Calculated properties

| Compound | Space group | System | Theory | Result |
|---|---|---|---|---|
| CsRbPtCl4Br2 | I-4m2 | - | HSE | m_e* 0.73 m_e |
| AlSe2 | P1 | at the lattice parameters of GaSe2 | HSE | incompressibility 17 GPa |